Simulation summary

hexagonal gallium mononitride, complex formed by a scandium substitutional on gallium and a vacancy on the gallium sublattice (ScGa–VGa), 0 charge state, S = 3/2, symmetry close to Cs
functional: r2SCAN on HSE06 geometries
combined contribution of all gallium atoms to the net spin magnetisation: -0.05 electrons
combined contribution of all nitrogen atoms to the net spin magnetisation: 3.05 electrons
combined contribution of all scandium atoms to the net spin magnetisation: 0.00 electrons

β-Ga2O3, Tc on Ga's site, charge +1, spin 3/2, on the Ga site with 6 O at a mean 2.00 Å, about Cs symmetry
functional: HSE
combined contribution of all gallium atoms to the net spin magnetisation: 0.06 electrons
combined contribution of all oxygen atoms to the net spin magnetisation: 0.51 electrons
combined contribution of all technetium atoms to the net spin magnetisation: 2.43 electrons

zinc-blende GaP [F-43m], Si on Ga's site next to a vacancy of Ga, charge -1, spin 1/2, about C1 symmetry
functional: r2SCAN on HSE06 geometries
combined contribution of all gallium atoms to the net spin magnetisation: 0.08 electrons
combined contribution of all phosphorus atoms to the net spin magnetisation: 0.92 electrons
combined contribution of all silicon atoms to the net spin magnetisation: 0.00 electrons

InGaZnO4 (indium gallium zinc oxide) [P2/m], complex formed by a magnesium substitutional on zinc and a tungsten substitutional on indium (MgZn–WIn), Ga and Zn ordered in rows, charge +1, spin 1, on the In site with 6 O at a mean 2.19 Å, about C1 symmetry
functional: PBEsol on HSE06 geometries
remark: sensitive to the k-mesh
combined contribution of all gallium atoms to the net spin magnetisation: 0.02 electrons
combined contribution of all indium atoms to the net spin magnetisation: 0.13 electrons
combined contribution of all magnesium atoms to the net spin magnetisation: 0.00 electrons
combined contribution of all oxygen atoms to the net spin magnetisation: 0.51 electrons
combined contribution of all tungsten atoms to the net spin magnetisation: 1.32 electrons
combined contribution of all zinc atoms to the net spin magnetisation: 0.02 electrons